formula & symmetry & case & functional & remark & result \\
\hline
Pt3Ca2Si5 & Ibam & - & DFT (r2SCAN) & - & shear modulus 52 GPa; Young's modulus 137 GPa \\
SnKSb(11-20) surface & P6_3mc & - & r2SCAN+rVV10 & - & surface energy 0.55 J/m2 \\
AgCuZnGeTe4 & I-4 & - & DFT (r2SCAN) & - & energy of the cheapest swap of two unlike atoms -0.03 eV \\
Zn5Te4Se & P3m1 & Te-site Sn (SnTe) & the study of a defect (r2SCAN+rVV10, against HSE06's band edges) & - & defect's formation energy in mid-gap, under the growth that favours it 1.91 eV \\
Ba24Bi15O64As & R3m & - & DFT (r2SCAN) & - & net moment 0.00 μB/atom \\
V5Mg8O16 & P1 & - & r2SCAN+U & the magnetic order is undecided & largest atomic moment 1.50 μB; magnetisation 0.00 T; lead of parallel spins over the best other order -27 meV per magnetic atom \\
CdCsP & P4/nmm & - & hybrid DFT (HSE06) & - & theoretical least direct gap 1.13 eV; theoretical band gap with spin-orbit coupling 1.03 eV \\
CdHg2Te3 & Cc & C in an interstitial position (C(i)) & the study of a defect (r2SCAN+rVV10, against HSE06's band edges) & - & defect's formation energy in mid-gap, under the growth that favours it 4.74 eV; interstitial's formation energy in mid-gap, from its element 4.74 eV \\
InNaTe2 & I4/mcm & - & r2SCAN+rVV10 & - & energy of formation -0.73 eV/atom \\
Sc2CdTe4 & Fd-3m & - & r2SCAN+rVV10 & - & volume 31.7 Å³/atom \\
Ir3Sr2O8(100) surface & C2/m & - & DFT (r2SCAN) & - & adsorption energy of H by r2SCAN -0.56 eV; adsorption energy of CH3 by r2SCAN 0.81 eV; adsorption energy of H less that of CH3 by r2SCAN -1.37 eV \\
MnAlSiO5 & Pnnm & - & r2SCAN+U & - & shear modulus 75 GPa; Young's modulus 191 GPa \\
IrIn6O12 & R-3 & - & DFT (r2SCAN) & - & elongation of the equilibrium shape 1; flatness of the equilibrium shape 1.28; share of the equilibrium shape on its main form of face 59 %; mean surface energy of the equilibrium shape 0.979 J/m²; formation energy of a 5 nm particle -1.488 eV per atom; sphericity of the equilibrium shape 0.87 \\
PdCs3Br5 & P4/mbm & - & hybrid DFT (HSE06) & - & theoretical least direct gap 2.94 eV \\
CdGa4Sb4S & R3m & - & DFT (r2SCAN) & - & theoretical band gap 0.37 eV \\
Ag2HgGeTe2S2 & C2 & (110) surface & r2SCAN+rVV10 & perhaps lowered by a distortion & surface energy 0.41 J/m2 \\
NaGeSbTe3 & P3m1 & - & DFT (r2SCAN) & - & net moment 0.00 μB/atom \\
Ba2Cd6In & P-3m1 & - & r2SCAN+rVV10 & - & elongation of the equilibrium shape 1.19; flatness of the equilibrium shape 1; share of the equilibrium shape on its main form of face 39 %; mean surface energy of the equilibrium shape 0.67 J/m²; formation energy of a 5 nm particle -0.182 eV per atom; sphericity of the equilibrium shape 0.95 \\
KNaGa2O4 & I-4 & - & hybrid DFT (HSE06) & - & theoretical least direct gap 4.58 eV \\
TiHf7O16(11-3) surface & P-1 & - & DFT (r2SCAN) & - & surface energy 1.21 J/m2 \\
Ga2Se5 & Cc & - & optB86b-vdW & - & density 5.04 g/cm³; energy above competing phases 14 meV/atom \\
NiHfSi2(103) surface & P4/nmm & NSP calculation & DFT (r2SCAN) & - & surface energy 1.94 J/m2 \\
PtCuSbS2(100) surface & Pnma & - & r2SCAN+rVV10 & - & work function 5.27 eV \\
scandium tellurate (Sc2TeO6) & P321 & (10-10) surface & DFT (r2SCAN) & - & surface energy 1.50 J/m2 \\